First-principles data

Task: estimate the HSE06 result for an In substitutional on Zn in ZnCd$_{3}$S$_{4}$ (R3m, No. 160) (1 out of 4).
Answer: calculated widest gap near the Fermi level 1.633 eV and calculated gap between filled and empty levels 0.000 eV

Task: estimate the HSEsol result for Ni$_{2}$Mn (I4$_{1}$/amd, No. 141).
Answer: density of states within about 0.4 eV of the Fermi level 0.360 states/eV per atom, spin polarisation near the Fermi level -49.44 % and largest spin moment on one atom 3.832 μB

Q: What does PET-OMat-S (machine-learned potential) give for a Cd substitutional on Ag (site 13 of 17) in Cu$_{3}$Ag$_{17}$ (P1, No. 1) (1 out of 34)?
A: The substitution energy is -0.26 eV.

Q: What does r2SCAN give for an I substitutional on S (site 2 of 3) in Pb$_{6}$S$_{5}$Se (P$\bar{3}$m1, No. 164) (1 out of 15)?
A: The lattice constant a is 4.271 Å, the lattice constant c is 21.10 Å, the mean distance from the doped site to its 6 nearest neighbours is 3.312 Å and the change in volume per atom is 2.357 %.

Task: estimate the PBEsol result for Ni$_{2}$CoV$_{2}$Si$_{4}$ (I4mm, No. 107).
Answer: volume 13.1 Å³ per atom

Q: What does PBEsol give for the (1 0 0) face of MnTiSb (P4/nmm, No. 129) (thickness t = 6.1 Å) (remark: doubtful)?
A: The mean distance to the nearest neighbour is 2.449 Å, the distance between the film's outermost nuclei is 4.405 Å and the shortest distance between two atoms is 2.356 Å.

Q: What does r2SCAN give for the (0 1 0) face of Ga$_{5}$Co$_{6}$Ge (Cmmm, No. 65) (thickness t = 18.1 Å)?
A: The magnetic moment is 0.29 μB per atom.

Task: estimate the Stillinger-Weber (force field) result for Cd$_{5}$S$_{2}$Se$_{2}$Te (Cm, No. 8).
Answer: lowest optical phonon at the zone centre (negative if imaginary) 59.26 cm⁻¹

Q: What does LAK give for the (0 0 1) face of ZrTl$_{2}$Br$_{6}$ (C2/m, No. 12) (thickness t = 12.2 Å)?
A: The electron affinity is 3.85 eV.

Q: What does r2SCAN give for Pb substituting for In (site 2 of 2) in CaIn2SnTe4 (P2/m) (1 in 8)?
A: The lattice constant a is 7.753 Å, the lattice constant b is 4.441 Å, the lattice constant c is 7.842 Å, the mean distance from the doped site to its 6 nearest neighbours is 3.222 Å and the change in volume per atom is 1.016 %.

Q: What does r2SCAN give for the neutral Ge vacancy (site 2 of 4) in SnSi$_{5}$C$_{2}$Ge$_{4}$ (P1, No. 1) (24-atom simulation cell, with respect to the elemental phases)?
A: The formation energy is -0.27 eV.

Task: estimate the r2SCAN result for In$_{3}$Pd$_{12}$W (P4/mmm, No. 123).
Answer: density of states within about 0.4 eV of the Fermi level 0.472 states/eV per atom

Task: estimate the HSE06 result for the neutral P vacancy in Ti$_{6}$BP$_{2}$ (P$\bar{6}$2m, No. 189) (periodic cell with 27 atoms).
Answer: density of states within about 0.4 eV of the Fermi level 0.411 states/eV per atom

Task: estimate the HSE06 result for the (1 1 0) face of PtSr$_{2}$H$_{6}$ (Cmce, No. 64) (thickness t = 5.1 Å).
Answer: distance between the film's outermost nuclei 4.471 Å and shortest distance between two atoms 1.648 Å

Task: estimate the PBEsol result for Y2Pd12BiSb (I4/mmm).
Answer: density of states within about 0.4 eV of the Fermi level 0.420 states/eV per atom and energy of mixing from YPd6Sb and YPd6Bi in the P4/mmm structure 0.155 meV/atom

Q: What does r2SCAN give for a two-dimensional crystal of Pd$_{2}$MnO$_{6}$ (P$\bar{3}$1m, No. 162) (2L)?
A: The electron affinity is 6.56 eV.

Q: What does SevenNet-0 (machine-learned potential) give for ScYLa$_{2}$O$_{6}$ (P2$_{1}$/c, No. 14)?
A: The volume is 14.6 Å³ per atom.

Task: estimate the PBEsol result for an Au substitutional on Mg in Zn$_{5}$MgSeTe$_{5}$ (P3m1, No. 156) (1 out of 4) (remark: doubtful).
Answer: net spin moment of the cell 0.322 μB and largest spin moment on one atom 0.052 μB

Q: What does mBEEF give for the (1 1 0) face of Mg$_{2}$SeTe (P4/mmm, No. 123) (thickness t = 11.4 Å)?
A: The surface energy is 0.15 J/m².

Q: What does MS1 give for a Sn substitutional on Mg (13-fold site) in InCuMg$_{4}$ (C2/c, No. 15) (1 out of 16) (remark: doubtful: it includes the strain energy of another functional's geometry)?
A: The substitution energy is 0.08 eV.

Task: estimate the r2SCAN result for the (11$\bar{2}$0) face of BiSn$_{2}$Au (R$\bar{3}$m, No. 166) (thickness t = 4.2 Å) (remark: doubtful).
Answer: density of states within about 0.2 eV of the Fermi level 0.405 states/eV per atom

Task: estimate the PBEsol result for a Ta substitutional on Ca in infinite-layer CuCaO$_{2}$ (1 out of 8).
Answer: substitution energy -0.23 eV

Q: What does r²SCAN+D3(BJ)-ATM give for AlLa$_{2}$Mg (P4/mmm, No. 123)?
A: The volume is 29.1 Å³ per atom.

Task: estimate the LDA result for Na3TeF (Pm-3m).
Answer: bulk modulus 38 GPa